DFT results

With DFT-r2SCAN, we obtain for a (11-1)-oriented surface of fergusonite NdNbO4 (top layer O, then Nd) (remark: 4f levels left out) a calculated surface band gap of 4.23 eV.
Calculations on the (110) surface of Ag2MgSnS4 in I-4 (ending in half a plane of AgMg over S) with DFT-r2SCAN yield a calculated surface band gap of 1.26 eV.
Calculations on a (11-20)-oriented surface of CdZnTeSe in R3m, #160 (top layer CdZnTeSe, then CdZnTeSe) with r2SCAN+rVV10 yield a calculated surface band gap of 1.18 eV.
With r2SCAN+rVV10, we obtain for the (010) surface of Na3GeTe3 in P21/c (ending in Na over Te and Na) a calculated surface band gap of 1.62 eV.
With DFT-r2SCAN, we obtain for a (10-14)-oriented surface of NaNdS2 in R-3m, #166 (top layer NaNdS2, then NaNdS2) (remark: 4f levels left out) a calculated surface band gap of 2.39 eV.
Calculations on the (001) surface of Mg2AuGaSe4 in I-42m (ending in half a plane of Mg over 2 Se) with r2SCAN+rVV10 yield a calculated surface band gap of 1.18 eV.
With r2SCAN+rVV10, we obtain for a (114)-oriented surface of AgIn3P2Se2 in P-4m2, #115 (top layer AgIn3P2Se2, then AgIn3P2Se2) a calculated surface band gap of 0.44 eV.
Calculations on a (100)-oriented surface of SiO2 in P21/c, #14 (top layer O, then Si) with DFT-r2SCAN yield a calculated surface band gap of 4.49 eV.
With DFT-r2SCAN, we obtain for a (011)-oriented surface of BiAsO4 in P21/c, #14 (top layer O, then O and BiAs) a calculated surface band gap of 3.62 eV.
Calculations on a (101)-oriented surface of KPrF4 in Pnma, #62 (top layer F, then a half-occupied layer of F, K, a half-occupied layer of F and Pr) with DFT-r2SCAN (remark: 4f levels left out) yield a calculated surface band gap of 6.72 eV.
With DFT-r2SCAN, we obtain for a (110)-oriented surface of MgNb2O4 in Pbcm, #57 (top layer Nb2O, then 3 O) a calculated surface band gap of 0.00 eV.
Calculations on a (11-20)-oriented surface of FeAlF6 in R-3, #148 (top layer F, then F, F and FeAl) with r2SCAN+U yield a calculated surface band gap of 2.60 eV.